{"formula": "Ho4Te3S4", "sg": "C2/m", "xc": "r2SCAN+rVV10", "elongation of the Wulff shape": 1.16, "ECS flatness": 1.239, "percentage of total facet area from the dominant form in the equilibrium morphology [%]": 46, "average surface energy of the equilibrium crystal shape [J/m^2]": 0.63, "E_form (5 nm NP) [eV atom⁻¹]": -1.847, "sphericity of the Wulff shape": 0.87}
{"formula": "Y4BiTe3", "sg": "I4/mmm", "xc": "r2SCAN+rVV10", "elongation of the Wulff shape": 1, "ECS flatness": 1.11, "percentage of total facet area from the dominant form in the equilibrium morphology [%]": 64, "average surface energy of the equilibrium crystal shape [J/m^2]": 0.595, "E_form (5 nm NP) [eV atom⁻¹]": -1.295}
{"formula": "tantalum(III) nitride (TaN)", "sg": "P-62m", "xc": "r²SCAN", "elongation of the Wulff shape": 1, "ECS flatness": 1.22, "percentage of total facet area from the dominant form in the equilibrium morphology [%]": 52, "average surface energy of the equilibrium crystal shape [J/m^2]": 2.768, "E_form (5 nm NP) [eV atom⁻¹]": -1.110, "sphericity of the Wulff shape": 0.95}
{"formula": "Ba3Ga3N5", "sg": "C2/c", "xc": "r2SCAN+rVV10", "elongation of the Wulff shape": 1.32, "ECS flatness": 1.17, "percentage of total facet area from the dominant form in the equilibrium morphology [%]": 32, "average surface energy of the equilibrium crystal shape [J/m^2]": 0.96, "E_form (5 nm NP) [eV atom⁻¹]": -0.627, "sphericity of the Wulff shape": 0.89}
{"formula": "Ge4Se9", "sg": "Pca21", "xc": "r2SCAN+rVV10", "elongation of the Wulff shape": 1.28}
{"formula": "NiMnF6", "sg": "R-3", "xc": "r2SCAN+U", "elongation of the Wulff shape": 1.01, "ECS flatness": 1, "percentage of total facet area from the dominant form in the equilibrium morphology [%]": 94, "average surface energy of the equilibrium crystal shape [J/m^2]": 0.48, "E_form (5 nm NP) [eV atom⁻¹]": -2.413, "sphericity of the Wulff shape": 0.83}
{"formula": "ScHf5Si4", "sg": "P4/m", "xc": "r²SCAN", "elongation of the Wulff shape": 1.04, "ECS flatness": 1, "average surface energy of the equilibrium crystal shape [J/m^2]": 2.01, "E_form (5 nm NP) [eV atom⁻¹]": -0.531, "sphericity of the Wulff shape": 0.96}
{"formula": "SrMgAg2", "sg": "P63/mmc", "xc": "r2SCAN+rVV10", "elongation of the Wulff shape": 1, "ECS flatness": 1.17, "percentage of total facet area from the dominant form in the equilibrium morphology [%]": 31, "average surface energy of the equilibrium crystal shape [J/m^2]": 0.835, "E_form (5 nm NP) [eV atom⁻¹]": -0.040, "sphericity of the Wulff shape": 0.96}
{"formula": "lead diselenide (PbSe2)", "sg": "I4/mcm", "xc": "r2SCAN+rVV10", "elongation of the Wulff shape": 1, "ECS flatness": 1.2, "percentage of total facet area from the dominant form in the equilibrium morphology [%]": 63, "average surface energy of the equilibrium crystal shape [J/m^2]": 0.42, "E_form (5 nm NP) [eV atom⁻¹]": -0.326, "sphericity of the Wulff shape": 0.93}
{"formula": "LiGe3SbTe5", "sg": "R3m", "xc": "r2SCAN+rVV10", "elongation of the Wulff shape": 1, "ECS flatness": 1.06}
{"formula": "Na2ZnSiSe4", "sg": "I-4", "xc": "r2SCAN+rVV10", "elongation of the Wulff shape": 1.09, "ECS flatness": 1, "E_form (5 nm NP) [eV atom⁻¹]": -0.849, "proportion of the equilibrium crystal habit covered by {001} faces [%]": 2.6}
{"formula": "PbCu2SiS4", "sg": "P3221", "xc": "r2SCAN+rVV10", "elongation of the Wulff shape": 1.04, "ECS flatness": 1, "percentage of total facet area from the dominant form in the equilibrium morphology [%]": 37, "average surface energy of the equilibrium crystal shape [J/m^2]": 0.541, "E_form (5 nm NP) [eV atom⁻¹]": -0.502, "sphericity of the Wulff shape": 0.92}
{"formula": "Sc4ZrN4", "sg": "I4/m", "xc": "r²SCAN", "elongation of the Wulff shape": 1, "ECS flatness": 1.07, "percentage of total facet area from the dominant form in the equilibrium morphology [%]": 64, "average surface energy of the equilibrium crystal shape [J/m^2]": 1.46, "E_form (5 nm NP) [eV atom⁻¹]": -1.721, "sphericity of the Wulff shape": 0.82}
{"formula": "LaVGe3", "sg": "P63/mmc", "xc": "r²SCAN", "elongation of the Wulff shape": 1, "ECS flatness": 1.01, "average surface energy of the equilibrium crystal shape [J/m^2]": 1.27, "E_form (5 nm NP) [eV atom⁻¹]": -0.447, "sphericity of the Wulff shape": 0.98}
{"formula": "Ga2Ti7O6", "sg": "C2/m", "xc": "r²SCAN", "elongation of the Wulff shape": 1.21, "ECS flatness": 1.069, "percentage of total facet area from the dominant form in the equilibrium morphology [%]": 36, "average surface energy of the equilibrium crystal shape [J/m^2]": 1.36, "E_form (5 nm NP) [eV atom⁻¹]": -2.214, "sphericity of the Wulff shape": 0.87}
{"formula": "LiTl2As", "sg": "R3m", "xc": "r²SCAN", "elongation of the Wulff shape": 1, "ECS flatness": 3.07, "percentage of total facet area from the dominant form in the equilibrium morphology [%]": 61, "average surface energy of the equilibrium crystal shape [J/m^2]": 0.209, "E_form (5 nm NP) [eV atom⁻¹]": -0.223}
{"formula": "clinoenstatite-type magnesium metagermanate", "xc": "r²SCAN", "elongation of the Wulff shape": 1.19, "ECS flatness": 1.19, "percentage of total facet area from the dominant form in the equilibrium morphology [%]": 44, "average surface energy of the equilibrium crystal shape [J/m^2]": 1.15, "E_form (5 nm NP) [eV atom⁻¹]": -2.244, "sphericity of the Wulff shape": 0.898}
{"formula": "Sc2ZrO", "sg": "Cmmm", "xc": "r2SCAN+rVV10", "elongation of the Wulff shape": 1.02, "ECS flatness": 1.067, "percentage of total facet area from the dominant form in the equilibrium morphology [%]": 30, "average surface energy of the equilibrium crystal shape [J/m^2]": 1.65, "E_form (5 nm NP) [eV atom⁻¹]": -1.381, "sphericity of the Wulff shape": 0.95}
{"formula": "Ba3IrO5", "sg": "Immm", "xc": "r²SCAN", "elongation of the Wulff shape": 1.056, "ECS flatness": 1.1, "percentage of total facet area from the dominant form in the equilibrium morphology [%]": 30, "average surface energy of the equilibrium crystal shape [J/m^2]": 0.78, "E_form (5 nm NP) [eV atom⁻¹]": -2.169, "sphericity of the Wulff shape": 0.93}
{"formula": "1144-type CsSrFe4As4", "xc": "r²SCAN", "elongation of the Wulff shape": 1, "ECS flatness": 2.456, "percentage of total facet area from the dominant form in the equilibrium morphology [%]": 63, "average surface energy of the equilibrium crystal shape [J/m^2]": 0.47, "E_form (5 nm NP) [eV atom⁻¹]": -0.403, "sphericity of the Wulff shape": 0.79}
{"formula": "YNiGa", "sg": "Pnma", "xc": "r2SCAN+rVV10", "elongation of the Wulff shape": 1.13, "ECS flatness": 1.09, "percentage of total facet area from the dominant form in the equilibrium morphology [%]": 34, "average surface energy of the equilibrium crystal shape [J/m^2]": 1.535, "E_form (5 nm NP) [eV atom⁻¹]": -0.448, "sphericity of the Wulff shape": 0.94}
{"formula": "Sc2ZnS", "sg": "Cmcm", "xc": "r2SCAN+rVV10", "elongation of the Wulff shape": 1.01, "ECS flatness": 1.27, "percentage of total facet area from the dominant form in the equilibrium morphology [%]": 51, "average surface energy of the equilibrium crystal shape [J/m^2]": 1.074, "E_form (5 nm NP) [eV atom⁻¹]": -1.091, "sphericity of the Wulff shape": 0.85}
{"formula": "BaHf(PO4)2", "sg": "C2/m", "xc": "r²SCAN", "elongation of the Wulff shape": 1, "ECS flatness": 1.48, "percentage of total facet area from the dominant form in the equilibrium morphology [%]": 53, "average surface energy of the equilibrium crystal shape [J/m^2]": 0.75, "E_form (5 nm NP) [eV atom⁻¹]": -3.006, "sphericity of the Wulff shape": 0.862}
{"formula": "chromic fluoride (CrF3)", "sg": "R-3c", "xc": "r2SCAN+U", "elongation of the Wulff shape": 1, "ECS flatness": 1.107, "percentage of total facet area from the dominant form in the equilibrium morphology [%]": 42, "average surface energy of the equilibrium crystal shape [J/m^2]": 1.02, "E_form (5 nm NP) [eV atom⁻¹]": -2.948, "sphericity of the Wulff shape": 0.92}
{"formula": "Ti6Ni16Si7 G-phase", "xc": "r²SCAN", "elongation of the Wulff shape": 1, "ECS flatness": 1, "percentage of total facet area from the dominant form in the equilibrium morphology [%]": 54, "average surface energy of the equilibrium crystal shape [J/m^2]": 2.438, "E_form (5 nm NP) [eV atom⁻¹]": -0.501, "sphericity of the Wulff shape": 0.97}
{"formula": "TiMnPt2", "sg": "P4/mmm", "xc": "r²SCAN", "elongation of the Wulff shape": 1.03, "ECS flatness": 1, "average surface energy of the equilibrium crystal shape [J/m^2]": 1.87, "E_form (5 nm NP) [eV atom⁻¹]": -0.640, "sphericity of the Wulff shape": 0.92}
{"formula": "Hg2GeSe4", "sg": "I-4", "xc": "r2SCAN+rVV10", "remark": "with most of the surface rearranged", "elongation of the Wulff shape": 1, "ECS flatness": 1.24, "percentage of total facet area from the dominant form in the equilibrium morphology [%]": 19, "average surface energy of the equilibrium crystal shape [J/m^2]": 0.48, "E_form (5 nm NP) [eV atom⁻¹]": -0.188, "sphericity of the Wulff shape": 0.95}
{"formula": "Zr2Nb2Pt", "sg": "I4/mmm", "xc": "r²SCAN", "elongation of the Wulff shape": 1, "ECS flatness": 1.06, "average surface energy of the equilibrium crystal shape [J/m^2]": 1.95, "E_form (5 nm NP) [eV atom⁻¹]": -0.193, "sphericity of the Wulff shape": 0.96}
{"formula": "Pb7SnTe8", "sg": "Fm-3m", "xc": "r2SCAN+rVV10", "elongation of the Wulff shape": 1, "ECS flatness": 1, "percentage of total facet area from the dominant form in the equilibrium morphology [%]": 49, "average surface energy of the equilibrium crystal shape [J/m^2]": 0.384, "E_form (5 nm NP) [eV atom⁻¹]": -0.356, "sphericity of the Wulff shape": 0.93}
{"formula": "scheelite calcium wolframate", "xc": "r2SCAN+U", "elongation of the Wulff shape": 1, "ECS flatness": 1.171, "percentage of total facet area from the dominant form in the equilibrium morphology [%]": 36, "average surface energy of the equilibrium crystal shape [J/m^2]": 0.67, "E_form (5 nm NP) [eV atom⁻¹]": -2.745, "sphericity of the Wulff shape": 0.94}
{"formula": "NiIr2O6", "sg": "P321", "xc": "r²SCAN", "elongation of the Wulff shape": 1.04, "ECS flatness": 1, "average surface energy of the equilibrium crystal shape [J/m^2]": 1.63, "E_form (5 nm NP) [eV atom⁻¹]": -0.796, "sphericity of the Wulff shape": 0.94}
{"formula": "trirutile V2WO6", "xc": "r²SCAN", "elongation of the Wulff shape": 1.52, "ECS flatness": 1, "percentage of total facet area from the dominant form in the equilibrium morphology [%]": 61, "average surface energy of the equilibrium crystal shape [J/m^2]": 1.047, "E_form (5 nm NP) [eV atom⁻¹]": -2.446}